Computed values

| compound | space group | system | theory | remark | largest local spin magnetic moment μ_spin [μ_B] |
|---|---|---|---|---|---|
| KCuGaF6 | C2, #5 | - | LAK | - | 0.802 |
| U3O8 | P-31m, #162 | [1-100]–[11-20] shear strain: +1.8% | HSE06 | - | 0.884 |
| MnRe2O8 | P-3m1 | +1% biaxial strain in the (0001) plane | HSE06 | not the ground state | 4.372 |
| NiTiSb2O8 | Cmmm | - | r2SCAN | - | 1.687 |
| CuSnO2 | C2/m | -4.5% biaxial strain in the (010) plane | HSE06+D3(BJ) | - | 0.701 |
| ordered MnSe0.2Te0.8 | I-4m2, #119 | ferromagnetic configuration | mBEEF | - | 4.496 |
| Cd3Dy | I4/mmm | - | PBEsol | doubtful: the cells may differ in a second way, such as a distortion that only some of them made, so their differences needn't come from the stated change | 4.551 |
| MnAu2Ga | Fm-3m, #225 | - | PBEsol | - | 3.733 |